First-principles data

We ran B2GP-PLYP-D3(BJ)//ωB97X-D3(BJ) on the gas-phase dissociative ionization e⁻ + SiMe3(nPr) → SiMe2(nPr)⁺ + CH3 + 2 e⁻ (remark: not checked against measurements) and found that its thermodynamic threshold energy at 0 K is 9.85 eV.
When the formation of the AsCl⁺/Cl⁻ ion pair in electron collisions with free AsCl2 molecules is calculated with CCSD(T)//ωB97X-D3(BJ) (remark: not checked against measurements), the thermodynamic threshold energy at 0 K is 8.49 eV.
When dissociative electron attachment to gas-phase SiHBr3 yielding H⁻ and SiBr3 is calculated with PBE0-D3(BJ)//ωB97X-D3(BJ) (remark: not checked against measurements), the thermodynamic threshold energy at 0 K is 2.93 eV.
We ran ωB97M-V//ωB97X-D3(BJ) on the gas-phase dissociative ionization e⁻ + Hf(NMe2)2(NEtMe) → Hf(NMe2)(NEtMe)⁺ (rearranged) + NMe2 + 2 e⁻ (remark: not checked against measurements) and found that its thermodynamic threshold energy at 0 K is 9.30 eV.
When dissociative electron attachment to gas-phase SO2Cl2 yielding Cl⁻ and SO2Cl is calculated with CCSD(T)//ωB97X-D3(BJ) (remark: not checked against measurements), the thermodynamic threshold energy at 0 K is -0.99 eV.
We ran CCSD(T)//ωB97X-D3(BJ) on the gas-phase dissociative electron attachment e⁻ + AlH3(NMe3) → AlH3⁻ + NMe3 (remark: not checked against measurements) and found that its thermodynamic threshold energy at 0 K is 1.05 eV.
When the polar dissociation of an isolated TiF2(NH2) molecule to TiF2⁺ and NH2⁻ by electron impact is calculated with ωB97M-V//ωB97X-D3(BJ) (remark: not checked against measurements), the thermodynamic threshold energy at 0 K is 11.24 eV.
When gas-phase dissociative attachment (e + InCl(NH2)2 → NH2⁻ + InCl(NH2)) is calculated with CCSD(T)//ωB97X-D3(BJ) (remark: not checked against measurements), the thermodynamic threshold energy at 0 K is 2.32 eV.
When the gas-phase dissociative ionization e⁻ + SbCl2I → SbClI⁺ + Cl + 2 e⁻ is calculated with CCSD(T)//ωB97X-D3(BJ) (remark: not checked against measurements), the thermodynamic threshold energy at 0 K is 11.25 eV.
When the gas-phase dissociative electron attachment e⁻ + dmp → (CH3)2NCH2CH2CH⁻ + H (parent molecule: 3-dimethylaminopropyl radical) is calculated with r2SCAN-D4//ωB97X-D3(BJ) (remark: not checked against measurements), the thermodynamic threshold energy at 0 K is 3.94 eV.
When dissociative electron ionization of gaseous GaH3(NH3) to GaH3⁺ (as an ion–neutral complex), NH3 and 2 electrons is calculated with B2GP-PLYP-D3(BJ)//ωB97X-D3(BJ) (remark: not checked against measurements), the thermodynamic threshold energy at 0 K is 10.96 eV.
When the gas-phase DEA reaction e⁻ + ZrI → Zr + I⁻ is calculated with r2SCAN-D4//ωB97X-D3(BJ) (remark: not checked against measurements; a ground state's spin is unsure; an atom's spin-orbit lowering may be too small), the thermodynamic threshold energy at 0 K is 0.66 eV.
When the gas-phase dissociative electron attachment e⁻ + ZnMeBr → ZnMe + Br⁻ is calculated with B2GP-PLYP-D3(BJ)//ωB97X-D3(BJ) (remark: not checked against measurements), the thermodynamic threshold energy at 0 K is 0.85 eV.
We ran B2GP-PLYP-D3(BJ)//ωB97X-D3(BJ) on the gas-phase ion-pair formation e⁻ + AlEtCl → AlCl⁻ + C2H5⁺ + e⁻ (remark: not checked against measurements) and found that its thermodynamic threshold energy at 0 K is 9.22 eV.
When the ion-pair process e⁻ + Ni(C2H4)(CO) → [Ni(C2H4)]⁻ + [CO]⁺ + e⁻ (gas phase) is calculated with PBE0-D3(BJ)//ωB97X-D3(BJ) (remark: not checked against measurements; the double hybrid and the other functionals disagree), the thermodynamic threshold energy at 0 K is 15.76 eV.
When the formation of the PtF2⁺/O⁻ ion pair in electron collisions with free PtOF2 molecules is calculated with ωB97M-V//ωB97X-D3(BJ) (remark: not checked against measurements; unsure, as CCSD(T) disagrees), the thermodynamic threshold energy at 0 K is 12.16 eV.
We ran B2GP-PLYP-D3(BJ)//ωB97X-D3(BJ) on the gas-phase dissociative electron attachment e⁻ + SnH2(NCMe) → SnH(NCMe)⁻ (as loosely held pieces) + H (NCMe: acetonitrile) (remark: not checked against measurements) and found that its thermodynamic threshold energy at 0 K is 1.60 eV.
When the gas-phase dissociative electron attachment e⁻ + BMe(OH) → BMe + OH⁻ is calculated with CCSD(T)//ωB97X-D3(BJ) (remark: not checked against measurements), the thermodynamic threshold energy at 0 K is 3.27 eV.
We ran CCSD(T)//ωB97X-D3(BJ) on the gas-phase electron–SnF3(OH) collision process yielding the SnF2(OH)⁺ fragment ion, a neutral F atom and 2 free electrons (remark: not checked against measurements) and found that its thermodynamic threshold energy at 0 K is 14.09 eV.
When the gas-phase ion-pair formation e⁻ + (CH2SiH2)2 → C2H7Si2⁺ (SMILES [CH]1[SiH2]C[SiH2]1) (rearranged) + H⁻ + e⁻ (parent molecule: 1,3-disilacyclobutane) is calculated with CCSD(T)//ωB97X-D3(BJ) (remark: not checked against measurements), the thermodynamic threshold energy at 0 K is 10.02 eV.
When the gas-phase dissociative electron attachment e⁻ + MoBr2(CO)4 → MoBr(CO)4⁻ + Br is calculated with PBE0-D3(BJ)//ωB97X-D3(BJ) (remark: not checked against measurements), the thermodynamic threshold energy at 0 K is -1.00 eV.
When the gas-phase dissociative ionization e⁻ + SnH(vinyl) → Sn(vinyl)⁺ + H + 2 e⁻ is calculated with PBE0-D3(BJ)//ωB97X-D3(BJ) (remark: not checked against measurements), the thermodynamic threshold energy at 0 K is 9.26 eV.
We ran CCSD(T)//ωB97X-D3(BJ) on the gas-phase dissociative ionization e⁻ + PH2Me → PHMe + H⁺ + 2 e⁻ (remark: not checked against measurements) and found that its thermodynamic threshold energy at 0 K is 17.02 eV.
When the ion-pair process e⁻ + Ru(C2H4)(CO)3 → [Ru(CO)3]⁻ + [C2H4]⁺ + e⁻ (gas phase) is calculated with ωB97M-V//ωB97X-D3(BJ) (remark: not checked against measurements), the thermodynamic threshold energy at 0 K is 10.09 eV.